DFT-LDA gives the (100) surface of Mg2YGa4 (space group C2/c) (8.1 Å film) a density of states within about 0.2 eV of the Fermi level of 0.620 states/eV per atom.

DFT (PBEsol) gives the (0001) surface of Cs2TaBr6 (space group P-3m1) (18.8 Å film) a density of states within about 0.2 eV of the Fermi level of 1.043 states/eV per atom.

r2SCAN meta-GGA predicts that a (010) slab of IrTe₅ (~8 Å thick) has a density of states within about 0.2 eV of the Fermi level of 0.612 states/eV per atom.

HSE06 hybrid DFT predicts that NbAu₂Zn₃ (space group P4/mmm, tetragonal) has a density of states within about 0.2 eV of the Fermi level of 0.346 states/eV per atom.